First-principles data

Ga₂Al₃P₄As(010) surface (Imm2), 5.8 Å film by MS1 (remark: doubtful: the cell isn't fully relaxed) -> calculated E_g 0.70 eV
ferroelectric LiNbO3 (R3c), Ge substituting for Nb, 1 in 8 by DFT (PBEsol) -> total magnetization of the cell 1 Bohr magnetons, max. atomic spin moment m_s 0.185 Bohr magnetons
CsUAuTe₃ (Cmcm) by PBEsol+SOC -> average DOS within approximately ±0.4 eV of the Fermi level 0.912 states/eV per atom, max. atomic spin moment m_s 1.735 Bohr magnetons, maximum magnitude of the site-projected orbital moment 2.566 Bohr magnetons
Nb₇S₁₂ (C2/m) by rev-vdW-DF2 -> atomic volume 18.6 A^3/atom
Ca₂ZnGa₄Al₃ (P4̄m2), V_Ga[0] center (site 3 of 3), 30-atom cell, from the pure elements by r2SCAN meta-GGA -> formation energy 1.60 eV
TaMn2B4 (Immm), (010) surface, 7.8 Å film by HSE06 hybrid DFT -> calculated E_g 0.00 eV
TaNbMoMn (P4mm), Cr_Mn center, 1 in 8 by r2SCAN meta-GGA -> ΔE_sub 0.23 eV
BeHg₃Te₄ (I4̄2m), Au_Hg center (site 2 of 2), 1 in 12 by WC -> calculated electronic gap between occupied and empty levels 0.000 eV
InAl₇PAs₇ (Cm), P_As[0] center (site 2 of 5), 32-atom cell, from the pure elements by DFT-LDA (remark: doubtful: it includes the strain energy of another functional's geometry) -> formation energy -0.14 eV
BaSrAu₆Ga₄ (P6/mmm) by WC (remark: doubtful) -> average DOS within approximately ±0.4 eV of the Fermi level 0.455 states/eV per atom
Ni4AuIn (F-43m) by HSE06 hybrid DFT (remark: not the ground state; doubtful) -> average DOS within approximately ±0.4 eV of the Fermi level 0.633 states/eV per atom
LuScTa₂O₈ (P2), V_O[0] center (next to 1 Lu, 1 Sc and 1 Ta), 24-atom cell by r2SCAN meta-GGA -> average nearest-neighbor outward relaxation at the defect site -0.033 angstrom, displacement d_max of the most displaced host atom 0.086 angstrom
Ti3MoRh (Cmcm), (001) surface, 4.4 Å film by r²SCAN+SOC -> average DOS within approximately ±0.2 eV of the Fermi level 0.859 states/eV per atom
ZrNi2Si2 (I4/mmm), Pd substituting for Zr, 1 in 5 by DFT (PBEsol) -> average DOS within approximately ±0.4 eV of the Fermi level 0.572 states/eV per atom
MgNiP (P6₃/mmc) by mBEEF -> average DOS within approximately ±0.4 eV of the Fermi level 0.467 states/eV per atom
In₂Ga₂AsSb₃(112̄0) surface (P3m1), 6.6 Å film by r²SCAN+D3(BJ) -> E_vac − E_CBM 4.35 eV
VSnPtSe₆ (Cm), two-dimensional crystal, 1 layer by r²SCAN+D3(BJ) -> cleavage energy 0.40 J/m^2
YNiGe₂(100) surface (Cmcm), 8.1 Å film by DFT-LDA (remark: doubtful: it includes the strain energy of another functional's geometry) -> surface energy σ 1.55 J/m^2
HfCrSi (Pnma), vanadium incorporated on the Hf sublattice, 1 in 8 by MS1 -> average DOS within approximately ±0.4 eV of the Fermi level 0.550 states/eV per atom
YScCr₂O₈(100) surface (I4̄m2), 10.4 Å film by HSE06 hybrid DFT -> electron spin polarization in an energy window around E_F 100 %, max. atomic spin moment m_s 1.573 Bohr magnetons
MgV2Ir3 (P4/mmm) by HSE06 hybrid DFT -> calculated E_g 0.00 eV
TaCoNi(100) surface (I4mm), 7.8 Å film by r2SCAN meta-GGA -> average DOS within approximately ±0.2 eV of the Fermi level 0.565 states/eV per atom, electron spin polarization in an energy window around E_F 2.17 %, max. atomic spin moment m_s 1.396 Bohr magnetons
Cu₃Sn (P6₃/mmc), Sb_Cu center, 1 in 18 by DFT-LDA -> average DOS within approximately ±0.4 eV of the Fermi level 0.286 states/eV per atom
LiYS₂ (I4₁/amd), Oᵢ[0] center, 32-atom cell by evGW0@r²SCAN -> calculated largest eigenvalue gap in the neighborhood of the Fermi level 3.415 eV, calculated electronic gap between occupied and empty levels 3.415 eV